Sr2CuWO6 [I4/m] by r2SCAN+rVV10 → total magnetic moment per atom 0.00 μB per atom
MnCsSeS [Immm] by r2SCAN → total magnetic moment per atom 0.00 μB per atom
PdBaS<sub>2</sub> [Cmcm] by r2SCAN+rVV10 → total magnetic moment per atom 0.00 μB per atom
RbScSnO4 [Pm] by HSE06 → total magnetic moment per atom 0.00 μB per atom
Zr<sub>2</sub>CH [P3m1] by r2SCAN → total magnetic moment per atom 0.16 μB per atom
VAg<sub>2</sub>CsS<sub>4</sub> [I-42m] by PBE → total magnetic moment per atom 0.00 μB per atom
rock-salt BaO [Fm-3m] by HSE06 → total magnetic moment per atom 0.00 μB per atom
InBiTe<sub>2</sub> [R-3m] by r2SCAN+rVV10 → total magnetic moment per atom 0.00 μB per atom
Sr<sub>2</sub>LiF<sub>4</sub> [R3m] by r2SCAN → total magnetic moment per atom 0.00 μB per atom
RaBr2 [Pnma] by PBE → total magnetic moment per atom 0.00 μB per atom
Ni<sub>4</sub>ScCe [F-43m] by r2SCAN → total magnetic moment per atom 0.07 μB per atom
Fe<sub>2</sub>BaS<sub>3</sub> [Cmcm] by r2SCAN+rVV10 → total magnetic moment per atom 0.00 μB per atom